Calculated properties

compound & case & method & remark & A_iso(²⁹Si) [MHz] & A_dip(²⁹Si) (A∥ = A_iso + 2A_dip) [MHz] \\
\hline
c-Si & (N_Si + Al_Si) complex, charge -1, spin 1/2, about Cs symmetry, nucleus: Si with 4 Si at 2.35 to 2.36 Å, 3.77 Å from the atom with the most spin & r2SCAN on HSE06 geometries & the isotropic part lacks core polarization & -32.4 & -3.47 \\